* MnFe5GeGa (Amm2), +0.5% uniaxial strain along [010]: HSE total magnetic moment per atom 2.33 μB/atom
* Br4 Cl2 Rb2 V1 (I4/mmm), up-up-down spin configuration: HSE total magnetic moment per atom 0.04 μB/atom
* Al1 Co2 (P63/mmc), fixed Pd2Al cell: BEEF-vdW total magnetic moment per atom 0.92 μB/atom
* VPtS4 (P2/m): r2SCAN+rVV10 total magnetic moment per atom 0.18 μB/atom